crystal	symmetry	case	method	result
InScO3	Imma	on the lattice of YScO3	DFT-HSE06	lowest q = 0 optical phonon frequency ν<sub>opt</sub> (minus sign if imaginary) 65.76 cm⁻¹
BeCu2SiS4	I-42m	+3% biaxial strain in the (100) plane	DFT-PBEsol	average volume per atom 17 A^3/atom